At the DFT (PBEsol) level, Ca2MgZnN2I2 [Cmm2] shows an electron effective mass m* of 0.29 mₑ.
According to MACE-MPA-0 (machine-learned potential), ThCr2Si2-type barium iron arsenide has a heat of formation of -0.5 eV/atom.
According to r2SCAN meta-GGA, cubic potassium hexabromostannate(IV) [No. 225] (biaxial ε∥ = +0.8%, (001) plane) has a ρ_calc of 3.708 g/cm³, an avg. NN distance rNN of 2.871 Å, a minimum distance from Br to its nearest neighbors of 2.612 Å, a longest Br bond length in the first coordination shell of 2.620 Å and a relative change in the (001) interplanar spacing of -0.877 %. Measurements on unstrained K2SnBr6 (phase not stated) find a density of 3.783 g/cm³.
At the r2SCAN meta-GGA level, Ga2InBAs4 [No. 6] (biaxial ε∥ = +1.2%, (001) plane) (remark: doubtful: the gap is so narrow that the bands may be crossed or inverted) shows a calculated direct band gap of 0.069 eV.
According to PET-MAD-S 1.6 (machine-learned potential), LiLaPbP2 [No. 47] (uniaxial strain ε = -0.75% along [100]) has a volume per atom of 22 Å3/atom.
At the DFT (PBEsol) level, Sc3FeC4 [No. 71] shows a magnetic moment per atom of 0.1 μB/atom.
According to DFT (PBEsol), MgZn2O3 [No. 44] has a volume per atom of 12 Å3/atom.
At the DFT (PBE) level, rutile-type iridium(IV) oxide (uniaxial strain ∥ [100]: -2.4%, transverse dimensions constant) shows an electronic DOS in a window of about ±0.2 eV centered on the Fermi energy of 0.490 states/eV per atom, a strain energy of 6.574 meV per atom and a uniaxial stress (+ tensile, − compressive) of -7.608 GPa.
According to DFT (PBEsol), CoNi4Si10 [No. 71] (biaxial ε∥ = -1.2%, (001) plane) has a cell parameter a of 3.754 Å, a b-axis lattice constant of 5.276 Å, a lattice parameter c of 19.18 Å, a ρ_calc of 5.023 g/cm³, an avg. NN distance rNN of 2.297 Å and a minimum distance from Si to its nearest neighbors of 2.292 Å.
According to PET-OMat-S+D3(BJ) (machine-learned potential), Ga2AlN3 [No. 156] (biaxial ε∥ = +0.5%, (0001) plane) has a strain energy of 0.788 meV per atom and a mean biaxial stress (tension positive) of 2.151 GPa.
At the r2SCAN meta-GGA level, PbSi5Ge4C2 [No. 8] (biaxial ε∥ = +1.5%, (001) plane) shows a volume per atom of 19 Å3/atom.
According to SevenNet-l3i5 (machine-learned potential), pyrochlore Y2Mn2O7 (biaxial ε∥ = -1.5%, (001) plane) has a strain energy of 5.384 meV per atom and a mean biaxial stress (tension positive) of -5.042 GPa.
At the PET-MAD-S 1.6 (machine-learned potential) level, SnGe5N8 [No. 6] (biaxial ε∥ = -1.2%, (001) plane) shows a volume per atom of 13 Å3/atom.
According to DFT (PBEsol), HfSnO4 [No. 65] (biaxial ε∥ = +2.4%, (001) plane) has a volume per atom of 13 Å3/atom.
At the HSE06 hybrid DFT level, In8Te2Se5S [No. 6] shows a calculated direct band gap of 0.988 eV.
According to HSE06@PBE, CuPt-ordered In2PAs has a calculated band gap Eg of 0.7 eV.